a free-standing (100) film of 6 cation layers cut from non-polar orthorhombic (Pbcn) ZrO2, indexed on a 5.0 × 5.6 × 5.2 Å cell, with 1 H2O taken up on each face per 29 Å² cell
functional: r2SCAN on r2SCAN+rVV10 geometries
remark: the same calculation in r2SCAN+rVV10 missed its lab check; the Pbcn crystal isn't quite a minimum; the bare film is only metastable
energy change from the bare film (per H2O taken up, negative if favorable): -2.193 eV

I* on Ir(111) at an acac* precoverage of 3.1 nm⁻², 1.61 nm² cell, acac: acetylacetonate
functional: r2SCAN+rVV10//rev-vdW-DF2
remark: the same calculation in rev-vdW-DF2 missed its lab check on clean surfaces; the layer has a lower arrangement that the search missed; the search may have missed a lower arrangement of the layer
adsorption energy (negative if bound): -2.86 eV

W(110), with half a layer of O in threefold hollows (2×1), surface W atom (bonded to O and 10 W, and to Si of the adsorbate; 1.1 Å below the adsorbate-free surface's top heavy atom) beside the adsorbed product of the step SiH3(NiPr2) → SiH3* + NiPr2*, coverage 0.88 per nm²
functional: r2SCAN+rVV10
remark: the product may have lower forms
bond length W-O: 2.14 Å
shortest bond length W-W: 2.63 Å
longest bond length W-W: 3.23 Å
bond length W-Si (to the adsorbate): 2.62 Å

bare θ-TaN(0001), ending in Ta, surface Ta atom (bonded to H and 3 N; level with the adsorbate-free surface's top heavy atom) beside reacted EtOH (split into C2H5O (on Ta) and H (on Ta)), coverage 1.12 per nm²
functional: PBEsol ΔSCF on r2SCAN+rVV10 geometries
remark: its lab check passed, but had no case like this; the surface is metastable, as it has a lower form; other products may be lower
core-level Ta 4f7/2 binding-energy shift (relative to the substrate's own line): -0.76 eV